First-principles data

compound & case & method & remark & initial-state O 1s binding-energy shift (relative to its element's mean in the defect-free film) [eV] & initial-state O 1s binding-energy shift (relative to the same atom without the defect) [eV] \\
\hline
amorphous InGaZnO4 of low density (5.24 g/cm³) & O atom (bonded to 2 In and 1 Zn; 2.89 Å from the defect) at interstitial H (charge -1; as H on metal; nearest metals Zn at 1.6 Å, Zn at 1.7 Å, Ga at 3.0 Å, In at 3.1 Å and Zn at 3.1 Å) & r2SCAN & not checked against measurements; a learned potential made the glass; usually not the lowest form at this charge; includes a lasting rearrangement of the glass; without the cell's charged background, about 0.2 eV higher per unit of positive charge; with the core hole its sign may differ & -0.68 & -0.42 \\